## LaPtSbO6 (space group P312), +1.6% biaxial strain in the (0001) plane, other dimensions held
DFT-r2SCAN results
remark: without LO-TO splitting
highest Γ-point phonon frequency: 655 cm-1

## TaVGe (space group P4/nmm)
TM results
mean density of states in a window of roughly ±0.4 eV centred on EF: 0.575 states/eV per atom

## Rb3YCl6 (space group R-3)
DFT-PBEsol results
remark: without LO-TO splitting
highest Γ-point phonon frequency: 262 cm-1

## Y-Zn-In compound Y2ZnIn (space group P4/mmm), -2.4% uniaxial strain along [001]
LAK results
calculated band gap: 0.00 eV

## TaV2Ga (space group P4/mmm)
WC results
enthalpy of formation: -0.17 eV per atom

## BaAu2GeSe4 (space group I222)
DFT-r2SCAN results
enthalpy of formation: -0.80 eV per atom

## Pd-Zn compound PdZn7 (space group Fm-3m)
DFT-r2SCAN results
unit-cell edge length a: 7.634 Å
crystal density: 8.422 g/cm³
mean nearest-neighbor separation: 2.699 Å

## NbPd2 (space group C2/m)
DFT-r2SCAN results
volume: 15.6 A^3/atom

## WVPd4 (space group P4/mmm)
DFT-PBEsol results
elastic stiffness c33: 324.6 GPa
elastic stiffness c44: 117.1 GPa
orientationally averaged unscreened plasma frequency: 5.995 eV
ħω_p,ab: 6.638 eV
intraband plasma frequency ωp (E ∥ c): 4.440 eV
⟨ρλ⟩ (orientational average): 7.272 10⁻¹⁶ Ω m²

## Hf-Zr-Mo-Rh compound HfZrMoRh (space group P4mm), at 3 GPa
DFT-PBEsol results
mean density of states in a window of roughly ±0.2 eV centred on EF: 0.814 states/eV per atom
mean Fermi speed: 3.375 10⁵ m/s

## BaMgAsF (space group P4/nmm)
DFT-r2SCAN results
frequency of the lowest Γ-point optical mode (negative values denote imaginary frequencies): 65.69 cm-1
average high-frequency dielectric constant: 5.483
mean long-wavelength refractive index: 2.342

## RhPtNiAl3 (space group P3m1), -1.5% biaxial strain in the (0001) plane
DFT (LDA) results
mean density of states in a window of roughly ±0.2 eV centred on EF: 0.504 states/eV per atom

## BaSrSn (space group F-43m)
DFT (LDA) results
enthalpy of formation: -0.60 eV per atom

## fergusonite YNbO4 (space group C2/c)
DFT (LDA) results
calculated band gap: 3.58 eV
expt.: band gap = 4.1 eV

## Pd6Ag2B (space group Fm-3m)
SCAN results
remark: doubtful: it includes the strain energy of another functional's geometry
enthalpy of formation: -0.21 eV per atom

## Ir-Cu-Zn compound Ir2CuZn (space group P4mm), +1.5% uniaxial strain along [100]
vdW-DF2 results
calculated band gap: 0.00 eV

## Co-Cu-Al compound CoCuAl (space group I4mm)
WC results
mean density of states in a window of roughly ±0.2 eV centred on EF: 0.489 states/eV per atom
mean Fermi speed: 3.832 10⁵ m/s

## Rb2HgGeSe4 (space group I-4)
DFT-r2SCAN results
me*: 0.33 m_0

## V-Mo-W compound V6MoW3 (space group Amm2), on the lattice of Nb6MoW3
PBEsol+DMFT results
long-time d-shell moment in the paramagnet (maximum over sites): 0.454 μB
largest instantaneous d-shell magnetic moment: 1.976 μB
m*/m_band: 1.319

## WMoSSe3 (space group P3m1)
HSE06+D3(BJ) results
volume: 18.3 A^3/atom

## Si5C (space group Imm2), at 1.5 GPa
PET-OMAD-S (machine-learned potential) results
volume: 16.0 A^3/atom

## HfZr3SSe7 (space group P3m1)
GW (G₀W₀@r2SCAN) results
calculated direct gap Eg,dir: 1.855 eV

## cubic ReO3
WC results
mean density of states in a window of roughly ±0.2 eV centred on EF: 0.221 states/eV per atom
mean Fermi speed: 8.691 10⁵ m/s

## Sr2Ca2AsS2Cl (space group Imm2)
DFT-r2SCAN results
calculated band gap: 1.46 eV